ZnSc$_{2}$O$_{4}$ spinel | diffusion Monte Carlo on cohesion (with LDA's fixed nodes) | DMC atomization energy per atom: 5.98 eV/atom
Ba(ClO$_{3}$)$_{2}$·H$_{2}$O (C2/c) | diffusion Monte Carlo on cohesion (with LDA's fixed nodes) | DMC atomization energy per atom: 3.21 eV/atom
Ba$_{3}$SrSb$_{2}$O$_{9}$ (P-1) | diffusion Monte Carlo on cohesion (with LDA's fixed nodes) | DMC atomization energy per atom: 5.13 eV/atom
α-strontium metasilicate | diffusion Monte Carlo on cohesion (with LDA's fixed nodes) | DMC atomization energy per atom: 6.264 eV/atom
Al$_{2}$CS (I-42d) | diffusion Monte Carlo on cohesion (with LDA's fixed nodes) | DMC atomization energy per atom: 5.16 eV/atom
Li$_{5}$PS$_{4}$Cl$_{2}$ (Amm2) | diffusion Monte Carlo on cohesion (with LDA's fixed nodes) | DMC atomization energy per atom: 3.58 eV/atom
AlSiCN (Pmn21) | diffusion Monte Carlo on cohesion (with LDA's fixed nodes) | DMC atomization energy per atom: 6.12 eV/atom
RbSrCl3 (R-3) | diffusion Monte Carlo on cohesion (with LDA's fixed nodes) | DMC atomization energy per atom: 3.89 eV/atom
anti-bixbyite trimagnesium diphosphide | diffusion Monte Carlo on cohesion (with LDA's fixed nodes) | DMC atomization energy per atom: 3.09 eV/atom
aphthitalite (tripotassium sodium disulfate) | diffusion Monte Carlo on cohesion (with LDA's fixed nodes) | DMC atomization energy per atom: 4.28 eV/atom
B8O (Cm) | diffusion Monte Carlo on cohesion (with LDA's fixed nodes) | DMC atomization energy per atom: 6.19 eV/atom
K$_{2}$NaAlP$_{2}$ (Ibam) | diffusion Monte Carlo on cohesion (with LDA's fixed nodes) | DMC atomization energy per atom: 2.90 eV/atom
SrTe$_{3}$O$_{8}$ (P4$_{2}$/m) | diffusion Monte Carlo on cohesion (with LDA's fixed nodes) | DMC atomization energy per atom: 3.90 eV/atom
Ba$_{2}$CaI$_{6}$ (P2$_{1}$/c) | diffusion Monte Carlo on cohesion (with LDA's fixed nodes) | DMC atomization energy per atom: 3.52 eV/atom
Ca$_{3}$MgTe$_{4}$ (Cmmm) | diffusion Monte Carlo on cohesion (with LDA's fixed nodes) | DMC atomization energy per atom: 3.793 eV/atom
matlockite-type barium chlorofluoride (P4/nmm) | diffusion Monte Carlo on cohesion (with LDA's fixed nodes) | DMC atomization energy per atom: 5.01 eV/atom
β-barium tetraborate | diffusion Monte Carlo on cohesion (with LDA's fixed nodes) | DMC atomization energy per atom: 6.66 eV/atom
NaCl-type strontium monotelluride | diffusion Monte Carlo on cohesion (with LDA's fixed nodes) | DMC atomization energy per atom: 4.083 eV/atom; vs lab value: cohesive energy 165 kcal/mol
NaSbTe2 (R-3m) | diffusion Monte Carlo on cohesion (with LDA's fixed nodes) | DMC atomization energy per atom: 2.58 eV/atom
BaCa$_{2}$Sb$_{2}$ (P-3m1) | diffusion Monte Carlo on cohesion (with LDA's fixed nodes) | DMC atomization energy per atom: 3.43 eV/atom
antimonic oxide (C2/c) | diffusion Monte Carlo on cohesion (with LDA's fixed nodes) | DMC atomization energy per atom: 4.26 eV/atom; vs lab value: cohesive energy 4.2 eV per atom
Na2MgCl4 (Pbam) | diffusion Monte Carlo on cohesion (with LDA's fixed nodes) | DMC atomization energy per atom: 3.449 eV/atom
Sr$_{3}$As$_{14}$ (P2$_{1}$/c) | diffusion Monte Carlo on cohesion (with LDA's fixed nodes) | DMC atomization energy per atom: 3.10 eV/atom
cotunnite-type calcium dihydride | diffusion Monte Carlo on cohesion (with LDA's fixed nodes) | DMC atomization energy per atom: 2.86 eV/atom; vs lab value: cohesive energy 2.75 eV per atom
α-quartz-type aluminium orthophosphate | diffusion Monte Carlo on cohesion (with LDA's fixed nodes) | DMC atomization energy per atom: 5.90 eV/atom
Sr$_{2}$H$_{3}$I (P-3m1) | diffusion Monte Carlo on cohesion (with LDA's fixed nodes) | DMC atomization energy per atom: 3.02 eV/atom
BaMg2P2 (P-3m1) | diffusion Monte Carlo on cohesion (with LDA's fixed nodes) | DMC atomization energy per atom: 3.47 eV/atom
cubic potassium hexabromotellurate(IV) | diffusion Monte Carlo on cohesion (with LDA's fixed nodes) | DMC atomization energy per atom: 2.49 eV/atom
SrAlSiN$_{3}$ (P2$_{1}$) | diffusion Monte Carlo on cohesion (with LDA's fixed nodes) | DMC atomization energy per atom: 5.52 eV/atom
Ca$_{2}$H$_{3}$Cl (P-3m1) | diffusion Monte Carlo on cohesion (with LDA's fixed nodes) | DMC atomization energy per atom: 3.19 eV/atom
NaSrAs (P-62m) | diffusion Monte Carlo on cohesion (with LDA's fixed nodes) | DMC atomization energy per atom: 2.91 eV/atom
cubic Rb$_{2}$KScF$_{6}$ | diffusion Monte Carlo on cohesion (with LDA's fixed nodes) | DMC atomization energy per atom: 4.70 eV/atom